Computed values

| Formula | Theory | Remark | Result |
|---|---|---|---|
| reaction between adsorbed Al(N(CH$_3$)$_2$)3 and adsorbed TaF$_5$ yielding Al(N(CH$_3$)$_2$)3F and TaF$_4$ adsorbates on aluminum-terminated Al$_3$Ta(110) | rev-vdW-DF2 | the barrier may be too low, as DFT didn't follow the whole path | Ta-F bond length in the transition state (breaking bond) 3.40 angstrom; Al-F separation at the saddle point for the nascent bond 2.27 angstrom; abs(ν$_{imag}$) at the TS, rigid slab 39 1/cm; q$_{ads}$(TS), net Bader charge -2.81 e; ΔZPE‡ (forward) -0.01 eV |
| Ta(NH$_2$)F$_2$(a) + H(a) → Ta(NH$_2$)F(a) + HF(a) on an ε-TaN(10$\bar{1}$1) slab terminated by N atoms | rev-vdW-DF2 | freeing the products takes more than this barrier; a reactant or product has no intact minimum | Ta-F bond length in the transition state (breaking bond) 3.22 angstrom; F-H separation at the saddle point for the nascent bond 1.01 angstrom; abs(ν$_{imag}$) at the TS, rigid slab 82 1/cm; q$_{ads}$(TS), net Bader charge 0.43 e; ΔZPE‡ (forward) 0.02 eV |